Calculated properties

a calculation of effective masses (r2SCAN on HSE06's structure, without spin-orbit coupling) run on SiSeS in Ima2 finished: smallest principal effective mass of holes = 1.01 m_e, largest principal effective mass of holes = 43.51 m_e, valence-band DOS effective mass = 6.07 m_e, energy separation to the next band at the valence band maximum = 1.14 eV, minimum splitting between the top two valence bands near the VBM = 0.95 eV
a calculation of effective masses (r2SCAN on HSE06's structure, without spin-orbit coupling) run on cadmium beryllium oxide Cd2BeO3 in Cmc21 finished: smallest principal effective mass of holes = 0.76 m_e, largest principal effective mass of holes = 7.25 m_e, energy separation to the next band at the valence band maximum = 0.02 eV, minimum energy separation to the next conduction band for states near the CBM = 3.92 eV, minimum splitting between the top two valence bands near the VBM = 0.00 eV
a calculation of effective masses (r2SCAN on HSE06's structure, without spin-orbit coupling) run on Al3PS3 in Pmm2 finished: smallest principal effective mass of holes = 0.49 m_e, largest principal effective mass of holes = 24.14 m_e, energy separation to the next band at the valence band maximum = 0.82 eV, minimum energy separation to the next conduction band for states near the CBM = 0.91 eV, minimum splitting between the top two valence bands near the VBM = 0.79 eV, magnitude of the exchange splitting of the conduction band edge = 0.00 eV
a calculation of effective masses (r2SCAN on HSE06+D3's structure, without spin-orbit coupling) run on ISSb in Pnma finished: smallest principal effective mass of holes = 0.52 m_e, largest principal effective mass of holes = 1.30 m_e, energy separation to the next band at the valence band maximum = 0.30 eV, minimum energy separation to the next conduction band for states near the CBM = 0.00 eV, minimum splitting between the top two valence bands near the VBM = 0.00 eV, larger of the average electron and hole effective masses in r2SCAN = 0.79 m_e
a calculation of effective masses (r2SCAN on HSE06's structure, without spin-orbit coupling) run on barium titanium tin oxide Ba7TiSn6O21 in R-3 finished: smallest principal effective mass of holes = 2.08 m_e, largest principal effective mass of holes = 2.09 m_e, energy separation to the next band at the valence band maximum = 0.00 eV, minimum energy separation to the next conduction band for states near the CBM = 1.17 eV, minimum splitting between the top two valence bands near the VBM = 0.00 eV, magnitude of the exchange splitting of the conduction band edge = 0.00 eV
a calculation of effective masses (r2SCAN on HSE06+D3's structure, without spin-orbit coupling) run on GaSeBr in Pmn21 finished: smallest principal effective mass of holes = 0.50 m_e, energy separation to the next band at the valence band maximum = 0.18 eV, minimum energy separation to the next conduction band for states near the CBM = 0.50 eV, minimum splitting between the top two valence bands near the VBM = 0.13 eV
a calculation of effective masses (r2SCAN on HSE06's structure, without spin-orbit coupling) run on potassium tantalum oxide KTaO3 in Pm-3m finished: smallest principal effective mass of holes = 2.01 m_e, largest principal effective mass of holes = 2.01 m_e, energy separation to the next band at the valence band maximum = 0.00 eV, minimum energy separation to the next conduction band for states near the CBM = 0.00 eV, minimum splitting between the top two valence bands near the VBM = 0.00 eV
a calculation of effective masses (r2SCAN on HSE06's structure, without spin-orbit coupling) run on lithium aluminum silicide LiAlSi in F-43m finished: smallest principal effective mass of holes = 0.25 m_e, largest principal effective mass of holes = 0.25 m_e, energy separation to the next band at the valence band maximum = 0.00 eV, minimum energy separation to the next conduction band for states near the CBM = 0.81 eV, minimum splitting between the top two valence bands near the VBM = 0.00 eV, magnitude of the exchange splitting of the conduction band edge = 0.00 eV
a calculation of effective masses (r2SCAN on HSE06's structure, without spin-orbit coupling) run on copper iodide CuI in P-3m1 finished: smallest principal effective mass of holes = 1.62 m_e, largest principal effective mass of holes = 20.09 m_e, energy separation to the next band at the valence band maximum = 0.00 eV, minimum energy separation to the next conduction band for states near the CBM = 0.77 eV, minimum splitting between the top two valence bands near the VBM = 0.00 eV, larger of the average electron and hole effective masses in r2SCAN = 2.33 m_e; vs measured: CuI (F-43m): hole mass = 1.4 m_e (from emission band temperature shift, exciton-electron collision emission)
a calculation of effective masses (r2SCAN on HSE06's structure, without spin-orbit coupling) run on AsGePZn in I212121 finished: smallest principal effective mass of holes = 0.34 m_e, largest principal effective mass of holes = 0.40 m_e, energy separation to the next band at the valence band maximum = 0.05 eV, minimum energy separation to the next conduction band for states near the CBM = 0.05 eV, minimum splitting between the top two valence bands near the VBM = 0.01 eV, larger of the average electron and hole effective masses in r2SCAN = 0.36 m_e
a calculation of effective masses (r2SCAN on HSE06's structure, without spin-orbit coupling) run on potassium rhodium gallium hydride K2RhGaH6 in Fm-3m finished: smallest principal effective mass of holes = 0.15 m_e, largest principal effective mass of holes = 0.15 m_e, energy separation to the next band at the valence band maximum = 1.48 eV, minimum energy separation to the next conduction band for states near the CBM = 0.00 eV, minimum splitting between the top two valence bands near the VBM = 1.38 eV, magnitude of the exchange splitting of the conduction band edge = 0.00 eV
a calculation of effective masses (r2SCAN on HSE06's structure, without spin-orbit coupling) run on GeLi2O6Te in R3 finished: smallest principal effective mass of holes = 4.40 m_e, largest principal effective mass of holes = 8.09 m_e, energy separation to the next band at the valence band maximum = 0.16 eV, minimum same-k energy spacing from the lowest conduction band to the next near the conduction band minimum in r²SCAN = 3.09 eV, minimum splitting between the top two valence bands near the VBM = 0.02 eV
a calculation of effective masses (r2SCAN on HSE06's structure, without spin-orbit coupling) run on Cd2O6SbSc in R3 finished: smallest principal effective mass of holes = 3.04 m_e, largest principal effective mass of holes = 6.85 m_e, energy separation to the next band at the valence band maximum = 0.11 eV, minimum energy separation to the next conduction band for states near the CBM = 2.84 eV, minimum splitting between the top two valence bands near the VBM = 0.00 eV
a calculation of effective masses (r2SCAN on HSE06's structure, without spin-orbit coupling) run on BiGaO6Te in P-31c finished: smallest principal effective mass of holes = 0.49 m_e, largest principal effective mass of holes = 0.79 m_e, energy separation to the next band at the valence band maximum = 1.33 eV, minimum energy separation to the next conduction band for states near the CBM = 1.03 eV, minimum splitting between the top two valence bands near the VBM = 1.10 eV, magnitude of the exchange splitting of the conduction band edge = 0.00 eV
a calculation of effective masses (r2SCAN on HSE06's structure, without spin-orbit coupling) run on Cd2LaO6Sb in R3 finished: smallest principal effective mass of holes = 4.12 m_e, largest principal effective mass of holes = 4.21 m_e, energy separation to the next band at the valence band maximum = 0.15 eV, minimum energy separation to the next conduction band for states near the CBM = 2.79 eV, minimum splitting between the top two valence bands near the VBM = 0.00 eV
r²SCAN run on AuAlS2 in R-3m finished: smallest principal effective mass of holes = 0.67 m_e, largest principal effective mass of holes = 0.67 m_e, energy separation to the next band at the valence band maximum = 1.12 eV, minimum energy separation to the next conduction band for states near the CBM = 1.84 eV, min[E_VB1(k) − E_VB2(k)] for the top two valence bands near the VBM (r2SCAN) = 0.01 eV